Relaxed structures from a DFT study of Rh on Mg's site in MgO (Fm-3m)

They can include metastable forms and reference structures, such as a clean host or a free molecule. Learned potentials proposed many of the starting structures, and made any amorphous part.

A periodic cell (Mg79O80Rh, charge -1, net moment 2 μB), relaxed in HSE06:
160
Lattice="4.2038 8.4076 -8.4076 8.4076 8.4076 4.2038 8.4076 -8.4076 4.2038" pbc="T T T"
Mg 4.203 6.324 -6.324
O 6.304 6.306 -6.307
Mg 6.286 8.408 -6.324
O 8.426 8.408 -6.288
O 8.388 2.117 -4.206
Mg 10.528 2.084 -4.204
O 2.102 4.204 -4.204
Mg 4.201 4.205 -4.203
O 6.303 4.207 -4.204
Mg 8.407 4.203 -4.207
O 10.494 4.224 -4.204
O 4.202 6.29 -4.184
Mg 6.298 6.31 -4.206
O 8.403 6.306 -4.205
Mg 10.502 6.308 -4.205
O 6.318 8.407 -4.185
Mg 8.402 8.408 -4.206
O 10.512 8.407 -4.2
O 8.403 10.509 -4.205
Mg 10.502 10.507 -4.205
O 10.494 12.591 -4.205
Mg 6.306 0 -2.102
O 8.388 0 -2.09
Mg 10.527 0 -2.122
O 2.101 2.101 -2.1
Mg 4.202 2.098 -2.094
O 6.306 2.105 -2.102
Mg 8.41 2.098 -2.109
O 10.51 2.101 -2.103
Mg 12.611 2.084 -2.12
O 14.712 2.101 -2.103
O 4.204 4.2 -2.1
Mg 6.306 4.204 -2.102
O 8.408 4.2 -2.104
Mg 10.514 4.202 -2.106
O 12.611 4.224 -2.087
Mg 14.709 4.202 -2.106
O 6.306 6.303 -2.102
Mg 8.407 6.298 -2.107
O 10.51 6.308 -2.105
Mg 12.61 6.308 -2.095
O 14.71 6.308 -2.102
Mg 16.817 6.309 -2.097
Mg 6.306 8.408 -2.102
O 8.411 8.408 -2.11
Mg 10.514 8.408 -2.104
O 12.615 8.408 -2.104
Mg 14.711 8.408 -2.107
Mg 8.407 10.517 -2.107
O 10.51 10.507 -2.105
Mg 12.61 10.507 -2.094
O 14.71 10.507 -2.102
Mg 16.817 10.506 -2.097
Mg 10.514 12.613 -2.107
O 12.611 12.591 -2.086
Mg 14.708 12.613 -2.106
O 12.61 0 -1.925
Mg 6.31 -2.11 0
O 8.408 -2.101 -0.004
Mg 10.514 -2.098 -0.002
Rh 0 0 0
O 2.279 0 0.001
Mg 4.247 0 0.003
O 6.313 0 0.004
Mg 8.41 0 -0.005
O 10.492 0 0.019
Mg 12.609 0 0.043
Mg 2.083 2.084 0.001
O 4.224 2.117 0.002
Mg 6.311 2.109 0
O 8.408 2.101 -0.004
Mg 10.514 2.098 -0.002
O 12.609 2.117 0.02
Mg 14.706 2.098 -0.002
Mg 4.205 4.203 0.003
O 6.308 4.207 0
Mg 8.41 4.205 -0.001
O 10.509 4.204 0
Mg 12.609 4.203 0.001
O 14.711 4.2 0
Mg 16.814 4.205 -0.003
Mg 6.313 6.31 0.002
O 8.41 6.29 -0.02
Mg 10.505 6.309 0.002
O 12.611 6.306 0.004
Mg 14.708 6.298 0
O 16.795 6.29 -0.002
Mg 18.935 6.323 -0.001
Mg 8.41 8.408 -0.043
O 10.527 8.408 -0.019
Mg 12.609 8.408 0.005
O 14.705 8.408 -0.004
Mg 16.772 8.408 -0.003
O 18.74 8.408 -0.001
Mg 10.505 10.506 0.002
O 12.611 10.509 0.004
Mg 14.709 10.517 0
O 8.409 8.408 1.925
O 4.204 -4.204 2.102
Mg 6.311 -4.205 2.107
O 8.408 -4.184 2.087
Mg 10.505 -4.205 2.107
Mg 4.202 -2.098 2.097
O 6.309 -2.099 2.102
Mg 8.409 -2.099 2.095
O 10.509 -2.099 2.105
Mg 12.612 -2.11 2.107
Mg 6.308 0 2.107
O 8.404 0 2.104
Mg 10.505 0 2.104
O 12.607 0 2.11
Mg 4.202 2.098 2.097
O 6.309 2.099 2.102
Mg 8.409 2.099 2.095
O 10.509 2.099 2.105
Mg 12.611 2.11 2.107
O 14.713 2.105 2.102
O 4.204 4.204 2.102
Mg 6.311 4.205 2.107
O 8.408 4.184 2.087
Mg 10.505 4.205 2.107
O 12.611 4.207 2.104
Mg 14.713 4.204 2.102
O 16.815 4.207 2.099
O 6.307 6.306 2.103
Mg 8.408 6.324 2.121
O 10.509 6.306 2.103
Mg 12.609 6.31 2.109
O 14.713 6.303 2.102
Mg 16.817 6.31 2.094
O 18.918 6.306 2.1
Mg 10.492 8.408 2.122
O 12.63 8.408 2.09
O 8.408 -6.128 4.204
Mg 8.408 -4.16 4.204
O 10.525 -4.184 4.204
O 8.407 -2.09 4.204
Mg 10.517 -2.099 4.205
O 12.616 -2.101 4.205
Mg 8.408 0 4.204
O 10.507 0 4.2
Mg 12.617 0 4.206
O 14.701 0 4.185
O 8.408 2.09 4.204
Mg 10.517 2.099 4.205
O 12.616 2.101 4.204
Mg 14.721 2.098 4.206
O 16.817 2.117 4.184
Mg 8.407 4.16 4.204
O 10.525 4.184 4.204
Mg 12.612 4.205 4.207
O 14.716 4.2 4.204
Mg 16.818 4.203 4.203
O 8.408 6.127 4.204
Mg 10.491 6.324 4.204
O 12.631 6.29 4.206
O 12.593 0 6.288
Mg 14.733 0 6.324
O 14.715 2.101 6.307
Mg 16.816 2.084 6.324

A periodic cell (Mg79O80Rh, net moment 1 μB), relaxed in HSE06:
160
Lattice="4.2038 8.4076 -8.4076 8.4076 8.4076 4.2038 8.4076 -8.4076 4.2038" pbc="T T T"
Mg 4.204 6.325 -6.281
O 6.3 6.311 -6.304
Mg 8.406 6.308 -6.304
Mg 6.286 8.408 -6.281
O 8.404 8.408 -6.304
Mg 8.406 10.507 -6.304
O 8.41 2.097 -4.206
Mg 10.509 2.101 -4.205
O 2.102 4.204 -4.204
Mg 4.203 4.202 -4.199
O 6.307 4.201 -4.204
Mg 8.408 4.2 -4.206
O 10.513 4.199 -4.206
O 4.203 6.29 -4.177
Mg 6.303 6.305 -4.196
O 8.408 6.301 -4.206
Mg 10.509 6.304 -4.206
O 6.318 8.408 -4.18
Mg 8.408 8.408 -4.203
O 10.51 8.408 -4.206
O 8.408 10.514 -4.206
Mg 10.509 10.511 -4.206
O 10.513 12.616 -4.206
Mg 6.306 0 -2.102
O 8.411 0 -2.102
Mg 10.529 0 -2.078
O 2.096 2.095 -2.102
Mg 4.201 2.097 -2.102
O 6.306 2.098 -2.102
Mg 8.411 2.097 -2.102
O 10.516 2.095 -2.101
Mg 12.611 2.082 -2.077
O 14.708 2.096 -2.1
O 4.201 4.194 -2.096
Mg 6.306 4.198 -2.102
O 8.41 4.194 -2.108
Mg 10.513 4.198 -2.102
O 12.612 4.199 -2.102
Mg 14.71 4.201 -2.1
O 6.306 6.299 -2.102
Mg 8.41 6.295 -2.111
O 10.513 6.301 -2.11
Mg 12.612 6.304 -2.102
O 14.713 6.305 -2.102
Mg 6.306 8.408 -2.102
O 8.413 8.408 -2.115
Mg 10.517 8.408 -2.112
O 12.616 8.408 -2.108
Mg 14.713 8.408 -2.105
Mg 8.41 10.52 -2.111
O 10.513 10.514 -2.11
Mg 12.612 10.511 -2.102
O 14.713 10.51 -2.102
Mg 10.513 12.617 -2.102
O 12.612 12.616 -2.102
Mg 14.71 12.614 -2.1
O 12.611 0 -1.921
Mg 8.41 8.408 -0.061
Mg 6.307 -2.103 0.001
O 8.407 -2.103 0.001
Mg 10.51 -2.102 0.01
Rh 0 0 0
O 2.123 0 0.001
Mg 4.217 0 0.002
O 6.307 0 0.001
Mg 8.408 0 0.005
O 10.494 0 0.027
Mg 2.102 2.101 0.001
O 4.202 2.097 0.002
Mg 6.307 2.103 0.001
O 8.407 2.103 0.001
Mg 10.51 2.102 0.01
O 12.61 2.118 0.027
Mg 14.711 2.103 0.008
Mg 4.203 4.2 0.002
O 6.305 4.201 0
Mg 8.409 4.202 -0.005
O 10.509 4.204 0
Mg 12.61 4.205 0.005
O 14.714 4.207 0
Mg 16.816 4.208 -0.002
Mg 6.308 6.305 -0.008
O 8.409 6.29 -0.027
Mg 10.509 6.306 -0.01
O 12.612 6.305 -0.001
Mg 14.712 6.305 -0.001
O 16.817 6.31 -0.002
Mg 18.917 6.307 -0.001
O 10.525 8.408 -0.027
Mg 12.611 8.408 -0.005
O 14.712 8.408 -0.001
Mg 16.802 8.408 -0.002
O 18.896 8.408 -0.001
Mg 10.509 10.509 -0.01
O 12.612 10.51 -0.001
Mg 14.712 10.51 -0.001
Mg 12.609 0 0.061
O 8.408 8.408 1.921
O 4.204 -4.204 2.102
Mg 6.309 -4.206 2.1
O 8.407 -4.209 2.102
Mg 10.506 -4.209 2.102
O 6.306 -2.103 2.102
Mg 8.407 -2.103 2.102
O 10.506 -2.106 2.11
Mg 12.609 -2.112 2.111
Mg 6.306 0 2.105
O 8.403 0 2.108
Mg 10.502 0 2.112
O 12.606 0 2.115
O 6.306 2.103 2.102
Mg 8.407 2.103 2.102
O 10.506 2.106 2.11
Mg 12.609 2.112 2.111
O 14.713 2.109 2.102
O 4.204 4.204 2.102
Mg 6.309 4.207 2.1
O 8.407 4.209 2.102
Mg 10.506 4.209 2.102
O 12.609 4.214 2.108
Mg 14.713 4.209 2.102
O 16.818 4.214 2.095
O 6.311 6.311 2.1
Mg 8.408 6.325 2.077
O 10.503 6.313 2.101
Mg 12.608 6.311 2.102
O 14.713 6.309 2.102
Mg 16.818 6.311 2.102
O 18.923 6.313 2.102
Mg 10.49 8.408 2.078
O 12.608 8.408 2.102
O 8.408 -6.288 4.204
Mg 8.408 -4.192 4.204
O 10.506 -4.209 4.206
O 8.408 -2.103 4.204
Mg 10.51 -2.104 4.206
O 12.611 -2.106 4.206
Mg 8.408 0 4.204
O 10.509 0 4.206
Mg 12.612 0 4.203
O 14.701 0 4.18
O 8.408 2.103 4.204
Mg 10.51 2.104 4.206
O 12.611 2.107 4.206
Mg 14.716 2.103 4.196
O 16.816 2.117 4.177
Mg 8.408 4.192 4.204
O 10.506 4.209 4.206
Mg 12.611 4.208 4.206
O 14.712 4.207 4.204
Mg 16.816 4.205 4.199
O 8.408 6.288 4.204
Mg 10.51 6.307 4.205
O 12.609 6.31 4.206
Mg 12.613 -2.1 6.304
O 12.615 0 6.304
Mg 14.733 0 6.281
Mg 12.613 2.1 6.304
O 14.719 2.096 6.304
Mg 16.815 2.083 6.281

A periodic cell (Mg79O80Rh, charge +2, net moment 1 μB), relaxed in HSE06:
160
Lattice="4.2038 8.4076 -8.4076 8.4076 8.4076 4.2038 8.4076 -8.4076 4.2038" pbc="T T T"
Mg 4.204 6.278 -6.264
O 6.293 6.317 -6.322
Mg 6.331 8.408 -6.265
O 8.416 2.084 -4.204
Mg 10.467 2.146 -4.204
O 2.102 4.204 -4.204
Mg 4.202 4.199 -4.197
O 6.302 4.204 -4.207
Mg 8.399 4.211 -4.205
O 10.527 4.195 -4.206
O 4.204 6.316 -4.207
Mg 6.308 6.301 -4.196
O 8.405 6.306 -4.211
Mg 10.506 6.316 -4.206
O 6.292 8.408 -4.21
Mg 8.412 8.408 -4.202
O 10.505 8.408 -4.21
O 8.405 10.509 -4.211
Mg 10.506 10.499 -4.206
O 10.527 12.621 -4.206
O 12.612 0 -2.16
Mg 6.306 0 -2.102
O 8.421 0 -2.121
Mg 10.485 0 -2.061
O 2.089 2.09 -2.085
Mg 4.209 2.105 -2.105
O 6.306 2.099 -2.102
Mg 8.403 2.105 -2.099
O 10.523 2.09 -2.119
Mg 12.611 2.129 -2.061
O 14.7 2.09 -2.118
O 4.201 4.201 -2.096
Mg 6.306 4.203 -2.102
O 8.411 4.201 -2.107
Mg 10.507 4.211 -2.099
O 12.61 4.194 -2.119
Mg 14.714 4.211 -2.097
O 6.306 6.306 -2.102
Mg 8.407 6.302 -2.111
O 10.508 6.305 -2.105
Mg 12.609 6.315 -2.099
O 14.712 6.306 -2.099
Mg 6.306 8.408 -2.102
O 8.405 8.408 -2.114
Mg 10.512 8.408 -2.112
O 12.606 8.408 -2.099
Mg 14.703 8.408 -2.106
O 16.826 8.408 -2.082
Mg 8.407 10.513 -2.111
O 10.508 10.51 -2.105
Mg 12.609 10.5 -2.099
O 14.712 10.509 -2.099
Mg 10.507 12.605 -2.099
O 12.61 12.622 -2.119
Mg 14.714 12.604 -2.097
Mg 8.408 8.408 -0.058
Mg 6.316 -2.106 0
O 8.415 -2.102 -0.003
Mg 10.507 -2.105 0.009
Rh 0 0 0
O 1.986 0 0
Mg 4.274 0 0.001
O 6.32 0 -0.003
Mg 8.409 0 0.006
O 10.524 0 -0.004
Mg 2.145 2.146 0
O 4.195 2.084 0.001
Mg 6.316 2.106 0
O 8.415 2.102 -0.003
Mg 10.507 2.105 0.009
O 12.611 2.091 -0.003
Mg 14.715 2.106 0.007
Mg 4.212 4.211 0.001
O 6.309 4.204 0.003
Mg 8.409 4.199 -0.007
O 10.509 4.204 0
Mg 12.61 4.209 0.007
O 14.71 4.204 -0.003
Mg 16.807 4.197 -0.001
Mg 6.304 6.301 -0.007
O 8.408 6.316 0.003
Mg 10.512 6.302 -0.009
O 12.604 6.306 0.003
Mg 14.703 6.302 0
O 16.824 6.323 -0.001
Mg 18.874 6.262 0
O 10.495 8.408 0.004
Mg 12.61 8.408 -0.006
O 14.699 8.408 0.003
Mg 16.745 8.408 -0.001
O 19.033 8.408 0
Mg 10.512 10.513 -0.009
O 12.604 10.509 0.003
Mg 14.703 10.514 0
Mg 12.611 0 0.058
O 4.204 -4.204 2.102
Mg 6.305 -4.197 2.097
O 8.409 -4.214 2.119
Mg 10.512 -4.197 2.099
Mg 4.211 -2.104 2.105
O 6.307 -2.102 2.099
Mg 8.41 -2.093 2.099
O 10.511 -2.103 2.105
Mg 12.612 -2.106 2.111
O 4.193 0 2.082
Mg 6.316 0 2.106
O 8.413 0 2.099
Mg 10.507 0 2.112
O 12.614 0 2.114
Mg 4.211 2.104 2.105
O 6.307 2.102 2.099
Mg 8.41 2.093 2.099
O 10.511 2.103 2.105
Mg 12.612 2.106 2.111
O 14.713 2.102 2.102
O 4.204 4.204 2.102
Mg 6.305 4.197 2.097
O 8.409 4.214 2.119
Mg 10.512 4.197 2.099
O 12.608 4.207 2.107
Mg 14.713 4.204 2.102
O 16.818 4.207 2.096
O 6.318 6.317 2.118
Mg 8.408 6.278 2.061
O 10.496 6.317 2.119
Mg 12.616 6.303 2.099
O 14.713 6.308 2.102
Mg 16.81 6.303 2.105
O 18.93 6.318 2.085
Mg 10.534 8.408 2.061
O 12.598 8.408 2.121
O 8.407 8.408 2.16
O 8.408 -6.421 4.204
O 10.492 -4.213 4.206
Mg 8.408 -4.132 4.204
O 8.408 -2.091 4.204
Mg 10.513 -2.092 4.206
O 12.614 -2.102 4.211
Mg 8.408 0 4.204
O 10.514 0 4.21
Mg 12.607 0 4.202
O 14.727 0 4.21
O 8.408 2.091 4.204
Mg 10.513 2.092 4.206
O 12.614 2.102 4.211
Mg 14.711 2.106 4.196
O 16.815 2.091 4.207
Mg 8.408 4.132 4.204
O 10.492 4.213 4.206
Mg 12.619 4.197 4.205
O 14.717 4.204 4.207
Mg 16.817 4.209 4.197
Mg 10.552 6.262 4.204
O 12.603 6.323 4.204
O 8.408 6.421 4.204
Mg 12.605 -2.104 6.302
Mg 14.687 0 6.265
Mg 12.605 2.104 6.302
O 14.726 2.09 6.322
Mg 16.815 2.129 6.264

A periodic cell (Mg79O80Rh, charge +1), relaxed in HSE06:
160
Lattice="4.2038 8.4076 -8.4076 8.4076 8.4076 4.2038 8.4076 -8.4076 4.2038" pbc="T T T"
Mg 4.204 6.289 -6.29
O 6.299 6.313 -6.314
Mg 6.322 8.408 -6.291
O 8.412 2.094 -4.205
Mg 10.494 2.119 -4.205
O 2.102 4.204 -4.205
Mg 4.204 4.201 -4.202
O 6.304 4.204 -4.206
Mg 8.405 4.206 -4.205
O 10.518 4.2 -4.205
O 4.204 6.313 -4.209
Mg 6.307 6.304 -4.202
O 8.406 6.306 -4.208
Mg 10.508 6.31 -4.206
O 6.297 8.407 -4.211
Mg 8.41 8.408 -4.205
O 10.508 8.408 -4.208
O 8.406 10.509 -4.209
Mg 10.508 10.505 -4.206
O 10.518 12.615 -4.206
Mg 6.306 0 -2.103
O 8.414 0 -2.112
Mg 10.494 0 -2.087
O 12.612 0 -2.137
O 2.094 2.095 -2.095
Mg 4.207 2.104 -2.104
O 6.306 2.101 -2.103
Mg 8.406 2.104 -2.102
O 10.518 2.095 -2.111
Mg 12.612 2.119 -2.086
O 14.706 2.095 -2.111
O 4.203 4.203 -2.101
Mg 6.306 4.204 -2.103
O 8.41 4.203 -2.105
Mg 10.508 4.207 -2.102
O 12.611 4.2 -2.111
Mg 14.715 4.207 -2.101
O 6.306 6.306 -2.103
Mg 8.408 6.303 -2.108
O 10.509 6.306 -2.104
Mg 12.611 6.311 -2.101
O 14.713 6.306 -2.102
Mg 6.306 8.408 -2.103
O 8.406 8.408 -2.109
Mg 10.511 8.408 -2.108
O 12.609 8.408 -2.101
Mg 14.709 8.408 -2.104
O 16.821 8.408 -2.093
Mg 8.408 10.512 -2.108
O 10.509 10.509 -2.104
Mg 12.611 10.505 -2.101
O 14.713 10.509 -2.102
Mg 10.508 12.608 -2.102
O 12.611 12.615 -2.111
Mg 14.715 12.608 -2.101
Mg 6.311 -2.104 -0.001
O 8.412 -2.102 -0.003
Mg 10.509 -2.104 0.002
Rh 0 0 -0.001
O 2.068 0 -0.001
Mg 4.239 0 -0.001
O 6.312 0 -0.003
Mg 8.409 0 0.001
O 10.52 0 -0.006
Mg 12.612 0 0.033
Mg 2.119 2.119 -0.001
O 4.2 2.094 -0.001
Mg 6.311 2.104 -0.001
O 8.412 2.101 -0.003
Mg 10.509 2.104 0.002
O 12.612 2.094 -0.005
Mg 14.715 2.104 0.001
Mg 4.207 4.206 0
O 6.308 4.204 0.001
Mg 8.409 4.201 -0.004
O 10.51 4.204 -0.001
Mg 12.611 4.206 0.002
O 14.712 4.203 -0.003
Mg 16.813 4.201 -0.002
Mg 6.305 6.304 -0.003
O 8.408 6.314 0.003
Mg 10.511 6.304 -0.004
O 12.608 6.306 0.001
Mg 14.709 6.304 -0.001
O 16.82 6.314 -0.001
Mg 18.901 6.289 -0.001
Mg 8.408 8.408 -0.035
O 10.5 8.408 0.004
Mg 12.612 8.408 -0.003
O 14.708 8.408 0.001
Mg 16.781 8.408 -0.001
O 18.952 8.408 -0.001
Mg 10.511 10.511 -0.004
O 12.608 10.509 0.001
Mg 14.709 10.512 -0.001
O 4.204 -4.204 2.101
Mg 6.305 -4.2 2.099
O 8.409 -4.208 2.109
Mg 10.512 -4.2 2.1
Mg 4.207 -2.103 2.102
O 6.307 -2.102 2.1
Mg 8.409 -2.097 2.099
O 10.511 -2.102 2.102
Mg 12.612 -2.104 2.106
O 4.199 0 2.091
Mg 6.311 0 2.102
O 8.411 0 2.099
Mg 10.509 0 2.106
O 12.614 0 2.107
Mg 4.207 2.104 2.102
O 6.307 2.102 2.099
Mg 8.409 2.097 2.099
O 10.511 2.102 2.102
Mg 12.612 2.104 2.106
O 14.714 2.101 2.101
O 4.204 4.204 2.101
Mg 6.305 4.2 2.099
O 8.409 4.208 2.109
Mg 10.512 4.2 2.1
O 12.61 4.205 2.103
Mg 14.714 4.204 2.101
O 16.817 4.205 2.099
O 6.314 6.313 2.109
Mg 8.408 6.289 2.085
O 10.502 6.313 2.108
Mg 12.614 6.304 2.1
O 14.714 6.307 2.101
Mg 16.813 6.304 2.102
O 18.925 6.313 2.093
O 8.408 8.408 2.136
Mg 10.526 8.408 2.085
O 12.606 8.408 2.11
O 8.408 -6.34 4.203
Mg 8.408 -4.168 4.203
O 10.502 -4.208 4.204
O 8.408 -2.097 4.203
Mg 10.512 -2.097 4.204
O 12.614 -2.102 4.207
Mg 8.408 0 4.203
O 10.512 0 4.206
Mg 12.61 0 4.203
O 14.723 0 4.209
O 8.408 2.097 4.203
Mg 10.512 2.097 4.204
O 12.614 2.102 4.207
Mg 14.713 2.104 4.201
O 16.816 2.094 4.207
Mg 8.408 4.168 4.203
O 10.502 4.208 4.204
Mg 12.615 4.201 4.204
O 14.716 4.203 4.204
Mg 16.816 4.206 4.2
O 8.408 6.339 4.203
Mg 10.526 6.289 4.203
O 12.608 6.314 4.203
Mg 12.609 -2.103 6.304
Mg 14.698 0 6.289
Mg 12.609 2.104 6.304
O 14.721 2.095 6.312
Mg 16.816 2.119 6.288

A periodic cell (Mg79O80Rh, charge +1), relaxed in HSE06:
160
Lattice="4.2038 8.4076 -8.4076 8.4076 8.4076 4.2038 8.4076 -8.4076 4.2038" pbc="T T T"
Mg 4.204 6.289 -6.29
O 6.299 6.313 -6.314
Mg 6.323 8.408 -6.291
O 8.412 2.094 -4.205
Mg 10.493 2.119 -4.205
O 2.102 4.204 -4.205
Mg 4.204 4.201 -4.202
O 6.304 4.205 -4.206
Mg 8.405 4.206 -4.205
O 10.518 4.2 -4.206
O 4.204 6.314 -4.209
Mg 6.307 6.304 -4.203
O 8.406 6.306 -4.209
Mg 10.508 6.31 -4.206
O 6.297 8.408 -4.211
Mg 8.41 8.408 -4.205
O 10.508 8.408 -4.208
O 8.406 10.509 -4.209
Mg 10.508 10.505 -4.206
O 10.518 12.616 -4.206
Mg 6.306 0 -2.103
O 8.414 0 -2.112
Mg 10.494 0 -2.087
O 12.612 0 -2.137
O 2.095 2.095 -2.095
Mg 4.207 2.104 -2.104
O 6.306 2.101 -2.103
Mg 8.406 2.104 -2.102
O 10.518 2.095 -2.11
Mg 12.612 2.119 -2.086
O 14.706 2.095 -2.111
O 4.203 4.203 -2.101
Mg 6.306 4.204 -2.103
O 8.41 4.203 -2.105
Mg 10.508 4.207 -2.102
O 12.611 4.2 -2.111
Mg 14.715 4.207 -2.101
O 6.306 6.307 -2.103
Mg 8.408 6.303 -2.108
O 10.509 6.306 -2.104
Mg 12.611 6.31 -2.101
O 14.713 6.306 -2.102
Mg 6.306 8.408 -2.103
O 8.406 8.408 -2.109
Mg 10.511 8.408 -2.108
O 12.609 8.408 -2.101
Mg 14.709 8.408 -2.104
O 16.821 8.408 -2.093
Mg 8.408 10.512 -2.108
O 10.509 10.509 -2.104
Mg 12.611 10.505 -2.101
O 14.713 10.509 -2.102
Mg 10.508 12.608 -2.102
O 12.611 12.616 -2.111
Mg 14.715 12.608 -2.101
Mg 6.311 -2.104 -0.001
O 8.412 -2.101 -0.003
Mg 10.509 -2.103 0.002
Rh 0.001 0 -0.001
O 2.068 0 -0.001
Mg 4.239 0 -0.001
O 6.313 0 -0.003
Mg 8.408 0 0.001
O 10.52 0 -0.006
Mg 12.612 0 0.034
Mg 2.119 2.119 -0.001
O 4.2 2.094 -0.001
Mg 6.311 2.104 -0.001
O 8.412 2.102 -0.003
Mg 10.509 2.104 0.002
O 12.612 2.094 -0.005
Mg 14.715 2.104 0.001
Mg 4.207 4.206 0
O 6.308 4.205 0.001
Mg 8.409 4.201 -0.004
O 10.51 4.204 -0.001
Mg 12.611 4.206 0.002
O 14.712 4.203 -0.003
Mg 16.813 4.201 -0.002
Mg 6.305 6.304 -0.003
O 8.408 6.314 0.003
Mg 10.511 6.304 -0.004
O 12.608 6.306 0.001
Mg 14.709 6.304 -0.001
O 16.82 6.314 -0.001
Mg 18.901 6.289 -0.001
Mg 8.408 8.408 -0.036
O 10.5 8.408 0.004
Mg 12.612 8.408 -0.003
O 14.708 8.408 0.001
Mg 16.781 8.408 -0.001
O 18.952 8.408 -0.001
Mg 10.511 10.511 -0.004
O 12.608 10.509 0.001
Mg 14.709 10.512 -0.001
O 4.204 -4.204 2.101
Mg 6.305 -4.2 2.099
O 8.409 -4.208 2.109
Mg 10.512 -4.2 2.1
Mg 4.207 -2.103 2.102
O 6.307 -2.102 2.099
Mg 8.409 -2.097 2.099
O 10.511 -2.102 2.102
Mg 12.612 -2.104 2.106
O 4.2 0 2.091
Mg 6.311 0 2.102
O 8.411 0 2.099
Mg 10.509 0 2.106
O 12.614 0 2.107
Mg 4.207 2.104 2.102
O 6.307 2.102 2.099
Mg 8.409 2.097 2.099
O 10.511 2.102 2.102
Mg 12.612 2.104 2.106
O 14.714 2.101 2.101
O 4.204 4.204 2.101
Mg 6.305 4.2 2.099
O 8.409 4.208 2.109
Mg 10.512 4.2 2.1
O 12.61 4.205 2.103
Mg 14.714 4.204 2.101
O 16.817 4.205 2.099
O 6.314 6.313 2.109
Mg 8.408 6.289 2.084
O 10.502 6.313 2.108
Mg 12.614 6.304 2.1
O 14.714 6.307 2.101
Mg 16.814 6.304 2.102
O 18.925 6.313 2.093
O 8.408 8.408 2.135
Mg 10.526 8.408 2.085
O 12.606 8.408 2.11
O 8.408 -6.34 4.203
Mg 8.408 -4.168 4.203
O 10.502 -4.208 4.204
O 8.408 -2.097 4.203
Mg 10.512 -2.097 4.204
O 12.614 -2.101 4.207
Mg 8.408 0 4.203
O 10.512 0 4.206
Mg 12.61 0 4.203
O 14.723 0 4.209
O 8.408 2.097 4.203
Mg 10.512 2.097 4.204
O 12.614 2.102 4.207
Mg 14.713 2.104 4.201
O 16.816 2.094 4.207
Mg 8.408 4.168 4.203
O 10.502 4.208 4.204
Mg 12.615 4.201 4.203
O 14.716 4.203 4.204
Mg 16.816 4.206 4.2
O 8.408 6.34 4.203
Mg 10.527 6.289 4.203
O 12.608 6.314 4.203
Mg 12.609 -2.103 6.304
Mg 14.697 0 6.289
Mg 12.609 2.104 6.304
O 14.721 2.095 6.312
Mg 16.816 2.119 6.288
